First-principles data

cubic diamond (C), Sc substitutional, N↑ − N↓ equivalent to 1 μB at q = 0 and 0 μB at q = -1; HSE06 hybrid DFT; total mass-weighted distortion ΔQ (0/-1) 2.56 amu^½ Å; maximum atomic displacement between charge states 0 and -1 0.34 Å